Simulation summary

At the r2SCAN level, Hf₃CN₂ (space group Immm, no. 71) shows an average DOS within approximately ±0.2 eV of the Fermi level of 0.245 states/eV per atom, a polarization-averaged intraband plasma energy of 7.188 eV and an orientationally averaged ρλ figure of merit of 9.585 10⁻¹⁶ Ω m².

According to PBEsol, HgSc₄As₄Se (space group R3m, no. 160) (uniaxially strained by +3% along [11-20], zero transverse strain) (remark: without LO-TO splitting) has a highest phonon wavenumber at q = 0 (without LO–TO splitting) of 285 cm⁻¹.